DFT results

At the RPBE against the same structure level, β-lithium nitride in P63/mmc, no. 194 (compare: structure) shows a relative energy ΔE_RPBE with respect to the trial's reported lower-energy structure of 33 meV per atom. According to RPBE against the same structure, CoTaTe2 in P21/c (compare: structure) has a relative energy ΔE_RPBE with respect to the trial's reported lower-energy structure of 66 meV per atom. According to RPBE against the same structure, vanadyl trifluoride (VOF3) in Cc, no. 9 (compare: structure) has a relative energy ΔE_RPBE with respect to the trial's reported lower-energy structure of -52 meV per atom. According to RPBE against the same structure, cubic BaTiO3 in Pm-3m (compare: structure) has a relative energy ΔE_RPBE with respect to the trial's reported lower-energy structure of 25 meV per atom.